Computed values

Task: estimate the LAK + Boltzmann transport with a constant mean free path result for fluorite-type PtAl2 (r2SCAN-relaxed structure) (remark: the same calculation in r2SCAN missed its lab check).
Answer: apparent Hall density at T = 295 K based on the magnitude of the average RH 12.1 ×10²² cm⁻³ and 295 K Hall mobility per nm of MFP 0.632 cm²/(V s)

Task: estimate the B2GP-PLYP-D3(BJ)//ωB97X-D3(BJ) result for dissociative attachment of a free electron to an isolated RuS molecule to form Ru⁻ and S (remark: not checked against measurements; an atom's spin-orbit lowering may be too small).
Answer: thermodynamic threshold energy at 0 K 3.22 eV

Q: What does PBE0-D3(BJ)//ωB97X-D3(BJ) give for the gas-phase dissociation ZnCpMe → ZnMe + Cp (remark: not checked against measurements)?
A: The bond dissociation energy at 0 K is 2.98 eV.

Q: What does GGA-PBEsol give for ZrO2:Ti (Pca2₁, Ti on 6.25% of cation sites) ((111) layer strained biaxially by -3%, random alloy modelled by a single Zr30Ti2O64 SQS, no domain walls, long axis as 1 and polarization direction as 3, fluorite taken as the nonpolar reference) (remark: not checked against measurements)?
A: The piezoelectric tensor component e33 is -2.59 C/m2, the piezoelectric tensor component e31 is -1.29 C/m2, the piezoelectric tensor component e32 is -2.35 C/m2, the piezoelectric tensor component e15 is -0.21 C/m2 and the piezoelectric tensor component e24 is 0.89 C/m2.

Q: What does PBE0-D3(BJ)//ωB97X-D3(BJ) give for the gas-phase dissociative ionization e⁻ + HNEtMe → CH2NHMe⁺ + CH3 + 2 e⁻ (parent molecule: ethylmethylamine)?
A: The thermodynamic threshold energy at 0 K is 9.27 eV.

Q: What does r2SCAN+rVV10 give for a Pca2_1 HfO2 (101) slab in vacuum (8 cation layers) (polar c direction, ε∥ = +1.5% (biaxial), each 37 Å² cell carrying 1 extra OH⁻ on its positive surface and 1 extra H⁺ on its negative surface) (remark: not checked against measurements)?
A: The in-plane stress along the 5.09 Å cell edge in the bulk crystal at the same strain (tensile positive) is 6.54 GPa, the tension-positive in-plane stress of the strain-matched bulk at right angles to the 5.09 Å cell edge is 5.15 GPa, the magnitude of the in-plane shear component of the bulk stress tensor at the same strain (x along the 5.09 Å cell vector) is 0.05 GPa, the surface stress component parallel to the 5.09 Å lattice vector (positive = tensile) is -2.45 N/m, the surface stress σs perpendicular to the 5.09 Å cell vector (negative if compressive) is 2.09 N/m and the absolute value of the shear surface stress τxy with x parallel to the 5.09 Å lattice vector is 0.62 N/m.

Task: estimate the HSE result for Se on W's site in free-standing monolayer WSSe (Janus 2H) (remark: such values missed their lab check).
Answer: (+/0) charge transition level above the VBM 0.29 eV, (+/0) charge transition level below the CBM 1.95 eV, (+1/0) charge transition level relative to the vacuum level -5.53 eV, (0/-) charge transition level above the VBM 1.44 eV, (0/-) charge transition level below the CBM 0.80 eV and (0/-1) charge transition level relative to the vacuum level -4.38 eV

Task: estimate the r2SCAN+rVV10 result for the HCOOH adsorption complex on fully NH-terminated TiN(111), the NH sitting in the following N layer positions (molecularly adsorbed at 1.08 per nm²) (remark: an idealized termination).
Answer: substrate deformation energy E_def,sub 0.16 eV, molecular deformation energy on adsorption 0.05 eV, interaction energy of the deformed adsorbate and surface -0.78 eV, non-local van der Waals contribution to the adsorption energy -0.18 eV, zero-point energy change upon adsorption (ΔZPE) 0.02 eV and highest harmonic wavenumber of the adsorbate 3024 cm⁻¹

Q: What does HSE06-D3//r2SCAN+rVV10 give for HNMe2 adsorbed on dried amorphous SiO2, with strained, exposed Si and 1.4 free OH per nm² (molecularly adsorbed at 0.69 per nm²) (remark: the same calculation in r2SCAN+rVV10 missed its lab check; one small patch, and a learned potential made the glass; the surface is metastable, as it has a lower form)?
A: The ΔE_ads (negative means binding) is -1.96 eV.

Q: What does r2SCAN+rVV10 give for Ge(100) slab with O surface coverage of 6.3 atoms per square nanometre, built from the bare p(2×2) surface with buckled dimers (in-plane supercell area: 1.28 nm2) (remark: a rebuilt layer, which a real surface needn't reach; this method missed its lab check on level shifts)?
A: The E_vac(modified) − E_vac(unmodified), each relative to the potential deep in the slab is 0.44 eV.

Task: estimate the LAK on r2SCAN geometries result for SnO2:Mo (P42/mnm, 4.17% of the Sn sublattice, [Mo] = 1.1×10²¹ cm⁻³) (periodic neutral impurities, r2SCAN lattice of the undoped host, spin-orbit coupling neglected) (remark: not checked against measurements).
Answer: calculated mean energy of the second-lowest majority-spin Mo d level in the gap (above the valence band edge) 2.16 eV, calculated bottom of the second-lowest majority-spin Mo d level in the gap (above the valence band edge) 2.14 eV, calculated top of the second-lowest majority-spin Mo d level in the gap (above the valence band edge) 2.19 eV, filling of the second-lowest majority-spin Mo d level in the gap 100 % and share on Mo of the second-lowest majority-spin Mo d level in the gap 72 %

Q: What does r²SCAN give for Sr incorporated on the Zr sublattice in m-ZrO2?
A: The net atomic charge of Sr from Bader analysis, defect charge state 0 is 1.58 e and the net atomic charge of Sr from Bader analysis, defect charge state -2 is 1.57 e.

Task: estimate the DFT-LDA result for P42/nmc-phase ZrO2 whose cation sites are 6.25% La and whose O sites are 1.56% vacant, the vacancies compensating the dopant (epitaxially strained to the (001) plane of the polar phase at -1% biaxial strain, in its own lowest-energy orientation, single Zr30La2O63 SQS) (remark: not checked against measurements).
Answer: mean optical dielectric constant 5.52

Q: What does DD-r2SCAN give for interstitial O in rock salt MgO (energetically preferred configuration in each charge state) (remark: not checked against measurements)?
A: The relaxation volume in charge state 0 is 13.3 Å³, the strain derivative of the formation energy in charge state 0 under tensile biaxial strain in the (001) plane is -211 meV/%, the strain derivative of the defect formation energy for uniaxial stress along [110] (tensile strain positive), charge state 0, minimum over defect orientations is -139 meV/% and the highest slope of formation energy vs. tensile strain among defect orientations, uniaxial stress along [110], charge 0 is -59 meV/%.

Q: What does r2SCAN+rVV10 give for an O atom (bonded to C, and to Si of the surface) of intact adsorbed acetic acid on bare NiSi(010), in the setting Pnma, whose b is the shortest axis (coverage 0.89 per nm²) (remark: the thin slab distorts; the surface is metastable, as it has a lower form; at best metastable, as a reacted form is lower)?
A: The bond length d(O-C) is 1.40 Å, the O–Si bond length to the surface is 1.68 Å and the height h above the top non-H atom of the adsorbate-free slab is 1.5 Å.

Q: What does r²SCAN give for an O atom (bonded to 1 In, 1 Ga and 2 Zn at 1.94 to 2.22 Å) in amorphous InGaZnO_x (In/Ga/Zn molar ratio 2/1/2) (undefected host, quenched structure no. 1) (remark: such values missed their lab check; a learned potential made the glass)?
A: The ¹⁷O NMR quadrupolar coupling parameter C_Q is -2.09 MHz and the EFG asymmetry parameter η is 0.80.